Compound	Symmetry	System	Theory	Mean distance to the nearest neighbour [Å]	Distance between the film's outermost nuclei [Å]	Shortest distance between two atoms [Å]
bismuth selenoiodide (BiSeI)	Pnma	(010) surface, 6.3 Å film	PBE	2.817	4.246	2.546